Computed values

According to r2SCAN+rVV10, the (010) surface of C2H10AlB5N2O10 (space group Pc) (ending in H (out of OH) over O (out of OH) and H) has a position of filled surface states above the valence band edge of 2.52 eV and a scalar surface stress ½ Tr f (positive if tensile) of -0.4 N/m. According to r2SCAN meta-GGA, a (010) slab of forsterite (Mg2SiO4) (space group Pnma, orthorhombic) (terminated by half a layer of Mg, with O beneath) has a position of filled surface states above the valence band edge of 0.50 eV, an energy of the lowest unoccupied surface state below the CBM of 1.21 eV and a scalar surface stress ½ Tr f (positive if tensile) of 1.0 N/m.